When an initially bare amorphous InGaZnO4 slab with 3.4 O/nm² removed and 2 F added in place of each (1.16 nm^2 surface supercell) is calculated with rev-vdW-DF2//r²SCAN+rVV10 (remark: a rebuilt layer, which a real surface needn't reach; one patch of a glass that a learned potential made), the vacuum level shift relative to the unmodified surface, referenced to the electrostatic potential deep in the slab is 0.81 eV.
When an N atom (bonded to N) of intact adsorbed N2 on bare CoSi2(111), ending in a Si-Co-Si trilayer (coverage 0.91 per nm²) is calculated with RPBE ΔSCF on r²SCAN+rVV10 geometries (remark: its lab check passed, but had no case like this), the EB(N 1s) (EF = 0, calibrated to one experimental line) is 398.66 eV.
When the reaction RuO2(OH)(μ-O)* + H2 → (RuO2(OH)(μ-O)·H2)* (with its H-H bond parted) on methylated amorphous SiO2 (a model of SiOCH), with 2.8 Si-CH3 and 1.4 OH per nm², carrying the product of C-H* + RuO4 → C-(RuO4·H)* (simulation cell cross-section 1.45 nm²) is calculated with r²SCAN+rVV10 (remark: not checked against measurements; a higher saddle may lie on the way; a spin crossing wasn't calculated; one patch of a glass that a learned potential made; the path was followed in a higher electronic state; the slab may have a lower form), the activation barrier from the adsorbed state is 1.30 eV and the ETS relative to the separated reactants is 1.22 eV.
When the gas-phase dissociation Nb(vinyl)F4⁻ → NbF4⁻ + C2H3 is calculated with ωB97M-V//ωB97X-D3(BJ) (remark: not checked against measurements), the reaction energy for dissociation at 0 K is 2.85 eV.
When the gas-phase reaction WOBr4 → WBr4 + O is calculated with PBE0-D3(BJ) (remark: not checked against measurements), the molar enthalpy of reaction at 298 K is 551.4 kJ mol⁻¹ and the reaction entropy at 298 K and 1 bar is 147 J/(mol K).
We ran r²SCAN on the H-vacancy pair (H_i–Va_Ge) in rutile germania [No. 136] (charge -3, atom: Ge with 6 O at 1.76 to 2.00 Å, 2.7 Å from the defect) and found that its ground-state q_Bader(Ge) is 2.58 e and its Δq_Bader(Ge) relative to the pristine bulk is 0.00 e.
We ran r²SCAN-D4//ωB97X-D3(BJ) on gaseous B(CF3)3 (name: tris(trifluoromethyl)borane) (remark: not checked against measurements; the ion is at best metastable) and found that its adiabatic ionization energy (AIE) including structural rearrangement of the cation is 9.83 eV.
When gaseous Mo(NtBu)2⁻ (quartet, anion of: bis(tert-butylimido)molybdenum) is calculated with r²SCAN-D4//ωB97X-D3(BJ) (remark: the doublet is spin-contaminated, so the true gap may differ much), the E_elec(S = 1/2) − E_elec(S = 3/2) is 0.20 eV.
When gaseous SbOBr2 (name: dibromooxoantimony) is calculated with binary-encounter-Bethe (BEB) theory on Hartree-Fock orbitals with an ωB97M-V threshold (remark: not checked against measurements; its ionization threshold is unsure), the total electron impact ionisation cross-section at 12 eV is 0.401 Å², the total electron impact ionisation cross-section at 15 eV is 2.25 Å², the total electron impact ionisation cross-section at 20 eV is 5.39 Å², the total electron impact ionisation cross-section at 30 eV is 9.32 Å², the total electron impact ionisation cross-section at 50 eV is 12.2 Å² and the total electron impact ionisation cross-section at 70 eV is 12.5 Å².
When B-substituted wurtzite AlN (2.08% cation-site substitution) (0 GPa, one Al47BN48 quasirandom supercell, lowest of the unconstrained ferroelectric switching paths found, 48 formula units) is calculated with PBEsol (remark: not checked against measurements), the energy barrier for polarization reversal is 87.4 meV per formula unit.
When a Pt interstitial (Pt_i) in hexagonal boron nitride is calculated with r²SCAN+rVV10 with HSE06 band edges (remark: a lower state may be missing; a charge may not be stable), the highest stable charge state is 2 e.
We ran ωB97M-V/C-PCM//B3LYP-D4 on the aqueous reaction H15FSi10 (SMILES F[Si]12[SiH2][SiH]3[SiH2][SiH]([SiH2][SiH]([SiH2]3)[SiH2]1)[SiH2]2) + H2O2 → H15FOSi10 (SMILES F[Si]12O[SiH2][SiH]3[SiH2][SiH]([SiH2][SiH]([SiH2]3)[SiH2]1)[SiH2]2) + H2O (undissociated molecules at 1 mol/L in pure water, no explicit solvent) (remark: checked against only a few measurements) and found that its ΔG_rxn at 25 °C is -501.8 kJ mol⁻¹.
We ran PBEsol on HSE06 geometries on the vacancy-Ti pair (Va_O–Ti_Hf) in monoclinic hafnia [No. 14] (charge 0, spin 1, on the O site with 3 Hf at a mean 2.08 Å, about C1 symmetry, nucleus: Hf with 6 O at 2.03 to 2.16 Å, 4.08 Å from the atom with the most spin) (remark: hardly checked against measurements for such a metal; the isotropic part lacks core polarization) and found that its ¹⁷⁷Hf isotropic hyperfine parameter a_iso is 41.5 MHz and its dipolar ¹⁷⁷Hf hyperfine coupling constant T (A∥ = a_iso + 2T) is 3.49 MHz.
We ran binary-encounter-Bethe (BEB) theory on Hartree-Fock orbitals with an ωB97M-V threshold on gaseous Rh(MeCp)(cod) (name: (1,5-cyclooctadiene)(methylcyclopentadienyl)rhodium) (remark: not checked against measurements; Hartree-Fock's electronic state may differ from DFT's) and found that its Maxwellian EII rate coefficient at kT_e = 2 eV is 1.7e-15 m³/s, its Maxwellian EII rate coefficient at kT_e = 3 eV is 1e-14 m³/s, its Maxwellian EII rate coefficient at kT_e = 5 eV is 5.6e-14 m³/s and its Maxwellian EII rate coefficient at kT_e = 10 eV is 2.7e-13 m³/s.
We ran LAK on r²SCAN geometries on a Ga atom (neighbours O at 1.84, 1.85, 1.89 and 1.91 Å; nearest metal Ga at 3.11 Å; 3.72 Å from the defect) at an O vacancy holding one H (charge 0; as H on metal; the missing O was bonded to 3 Ga; nearest metals Ga at 1.8 Å, Ga at 2.2 Å, Ga at 2.2 Å, Ga at 3.0 Å and Ga at 3.2 Å) in glassy Ga2O3 (remark: not checked against measurements; a learned potential made the glass; the isotropic part lacks core polarization; this form is never the stable one in HSE06) and found that its isotropic hyperfine parameter for ⁶⁹Ga is 43.0 MHz, its ⁶⁹Ga hyperfine tensor principal component with the smallest absolute value is 41.8 MHz, its intermediate-magnitude principal value of the ⁶⁹Ga hyperfine tensor is 42.1 MHz and its ⁶⁹Ga hyperfine principal value (largest in magnitude) is 45.1 MHz.
When the etch step CH2F2(g) → CH2F (on 1 O) + F (on 1 Zr) (CH2F2 breaking its C-F bond) on bare monoclinic ZrO2(-111) (1.33 nm² cell) is calculated with r²SCAN+rVV10 (remark: not checked against measurements), the activation energy from the adsorbed state is 1.40 eV, the TS energy relative to isolated reactants is 0.57 eV, the ΔE‡_rev is 2.69 eV and the overall barrier height (largest energy of any state relative to any preceding state) is 1.40 eV.